compound	symmetry	functional	result	observed
La$_2$CoFeO$_6$	C2/m	r2SCAN+U	theoretical density 7.01 g/cm^3; E$_{compound}$ − E$_{competing}$ phases -6 meV/atom	-
ZrGeSi	Cmcm	r2SCAN meta-GGA	theoretical density 6.06 g/cm^3; cohesive energy per atom 5.37 eV per atom; N(E$_F$) 0.215 per eV per atom	-
CaThTcH6	F-43m	r2SCAN meta-GGA	theoretical density 6.42 g/cm^3; E$_{compound}$ − E$_{competing}$ phases 26 meV/atom; cohesive energy per atom 3.66 eV per atom; N(E$_F$) 0.53 per eV per atom	-
BaMg$_3$Pd$_2$	P6/mmm	DFT (PBEsol)	theoretical density 5.20 g/cm^3; N(E$_F$) 0.50 per eV per atom	-
GaSnBr$_3$	R-3	optB86b-vdW	theoretical density 4.10 g/cm^3	-
NaAgH$_2$S$_2$	P3m1	r2SCAN meta-GGA	theoretical density 2.86 g/cm^3; E$_{compound}$ − E$_{competing}$ phases 63 meV/atom; cohesive energy per atom 2.84 eV per atom	-
AlO(OH)	P63mc	r2SCAN+D4	theoretical density 3.20 g/cm^3; E$_{compound}$ − E$_{competing}$ phases 26 meV/atom	AlO(OH) (diaspore, α, Pnma): density = 3400 kg/m³ (298 K)
Fe$_2$Si	P-3m1	r2SCAN meta-GGA	theoretical density 7.33 g/cm^3; cohesive energy per atom 4.87 eV per atom; N(E$_F$) 0.27 per eV per atom	Fe2Si (phase not stated): density = 7 g/cm³
BaAl2	Fd-3m	r2SCAN meta-GGA	theoretical density 4.13 g/cm^3; E$_{compound}$ − E$_{competing}$ phases 60 meV/atom; cohesive energy per atom 3.31 eV per atom; N(E$_F$) 0.52 per eV per atom	-
Nd$_2$MgTi$_4$O$_{12}$	Pm	r2SCAN meta-GGA	theoretical density 5.09 g/cm^3; E$_{compound}$ − E$_{competing}$ phases 59 meV/atom	-
Co$_2$CuGe	I4/mmm	r2SCAN meta-GGA	theoretical density 9.28 g/cm^3; E$_{compound}$ − E$_{competing}$ phases 113 meV/atom; cohesive energy per atom 4.25 eV per atom; N(E$_F$) 0.67 per eV per atom	-
CsSrIrH$_6$	F-43m	r2SCAN meta-GGA	theoretical density 5.07 g/cm^3; cohesive energy per atom 3.15 eV per atom	-
Cr$_2$S$_3$	R-3c	r2SCAN meta-GGA	theoretical density 3.89 g/cm^3; cohesive energy per atom 4.20 eV per atom	Cr2S3 (phase not stated): density = 3.77 g/cm³ (292 K), cohesive energy = 4.05 eV per atom (heats of formation)
Ga$_2$Sb(PO$_4$)$_3$	C2	r2SCAN meta-GGA	theoretical density 3.32 g/cm^3; cohesive energy per atom 5.10 eV per atom	-
ZrZnIn$_2$	P4/mmm	r2SCAN meta-GGA	theoretical density 8.02 g/cm^3; N(E$_F$) 0.239 per eV per atom	-
TlAg$_2$AlTe$_4$	I-4	r2SCAN+rVV10	theoretical density 6.14 g/cm^3; E$_{compound}$ − E$_{competing}$ phases 50 meV/atom; cohesive energy per atom 3.06 eV per atom	-
BiNb$_2$Se$_4$	R-3m	r2SCAN meta-GGA	theoretical density 7.14 g/cm^3; E$_{compound}$ − E$_{competing}$ phases 9 meV/atom; cohesive energy per atom 4.46 eV per atom; N(E$_F$) 0.52 per eV per atom	-
PbHgSiTe$_4$	I-4	r2SCAN+rVV10	theoretical density 6.94 g/cm^3; cohesive energy per atom 2.83 eV per atom	-
La4SnSe3	Pm-3m	r2SCAN+rVV10	theoretical density 6.29 g/cm^3; cohesive energy per atom 5.51 eV per atom; N(E$_F$) 0.474 per eV per atom	-
BiHg$_2$F$_5$	Cm	r2SCAN meta-GGA	theoretical density 8.26 g/cm^3; cohesive energy per atom 2.85 eV per atom	-
Nb$_4$W	Fmmm	r2SCAN meta-GGA	theoretical density 10.54 g/cm^3; E$_{compound}$ − E$_{competing}$ phases 6 meV/atom; cohesive energy per atom 6.75 eV per atom; N(E$_F$) 1.12 per eV per atom	-
PbSmO(BO$_3$)	Amm2	DFT (PBEsol)	theoretical density 7.28 g/cm^3	-
Tl$_4$Al$_3$Ge$_3$O$_{12}$Cl	P-43n	r2SCAN meta-GGA	theoretical density 5.05 g/cm^3; E$_{compound}$ − E$_{competing}$ phases 22 meV/atom; cohesive energy per atom 4.92 eV per atom	-
Hg2NbCl7	Cc	r2SCAN meta-GGA	theoretical density 4.35 g/cm^3; E$_{compound}$ − E$_{competing}$ phases 15 meV/atom; cohesive energy per atom 2.82 eV per atom	-